Zn3BeTe4 (P-43m)
functional: hybrid DFT (HSE06)
calculated min. direct gap: 2.81 eV

Ir2ZnB2 (I4/mmm)
functional: PBEsol with the coupling to phonons
Sommerfeld constant γ: 1.77 mJ/(mol K²)